Simulation summary

Formula	Case	Method	Remark	Nb-C bond length (4 nearest C atoms) [Å]	Stretching force constant between niobium and each of its 4 nearest carbon atoms [eV/Å²]
diamond (C)	Nb substitutional, net charge: -1, number of unpaired electrons: 2	HSE	from a small supercell, whose images affect the defect strongly	1.88	31.3